Simulation summary

| Formula | Case | Functional | Remark | d(H–Pd) at the defect (64-atom host supercell, 1 k-point) [angstrom] |
|---|---|---|---|---|
| Si | (Pd$_{\mathrm{Si}}$–H$_{\mathrm{i}}$) defect complex, charge state -1, C1 symmetry, close to Cs | PBEsol at r²SCAN's lattice | the structure may be metastable in r2SCAN; the ground state's spin is unsure | 1.628 |